When RbLiZnTe2 (space group P3m1) is calculated with DFT (r2SCAN), the mean atomic volume is 31.0 Å³/atom.